DFT results

According to PBEsol, W(Hf) in Mg3Hf2 (space group R-3m) (1 out of 14) has a mean density of states in a window of roughly ±0.4 eV centred on EF of 0.671 states/eV per atom.
According to HSE06, the (110) face of Ti5MoZn4 (space group P4/mmm) (slab thickness = 6.7 Å) has a theoretical energy band gap of 0.00 eV.